Within HSE06, a Si vacancy near the interface of SiO2 on 4H-SiC(11-20) (3.8 Å into the 4H-SiC from interface 2, at a site bonded to 4 C) (remark: one site in one model; the defect moves or rebonds away from this site; this method missed its lab check) is found to have an isotropic C-13 hyperfine coupling of the atom with the largest spin density, charge state 0 of 62.8 MHz.